DFT results

Task: estimate the hybrid DFT (HSE06) result for the (110) face of V2Pt intermetallic [No. 139] (9.3 Å thick film) (remark: doubtful: it includes the strain energy of another functional's geometry).
Answer: surface formation energy 2.80 J/m2

Task: estimate the hybrid DFT (HSE06) result for the (10-10) face of Sc2Co3Si (scandium cobalt silicide) [No. 194] (8.6 Å thick film) (remark: doubtful: it includes the strain energy of another functional's geometry).
Answer: surface formation energy 0.90 J/m2

Task: estimate the DFT (LDA) result for the (010) face of PdNiSn4 intermetallic [No. 14] (10.4 Å thick film) (remark: doubtful: it includes the strain energy of another functional's geometry).
Answer: surface formation energy 0.83 J/m2

Task: estimate the DFT (PBEsol) result for the (010) face of Be2CdSe3 (beryllium cadmium selenide) [No. 43] (5.8 Å thick film).
Answer: surface formation energy 0.47 J/m2